First-principles data

| formula | symmetry | system | theory | remark | distance from the Au atom to its nearest neighbour, N (charge +3) [Å] | distance from the Au atom to its nearest neighbour, N (charge +1) [Å] |
|---|---|---|---|---|---|---|
| Ta3N5 | Cmcm | interstitial Au | HSE06 hybrid DFT | this charge state isn't settled | 2.08 | 2.10 |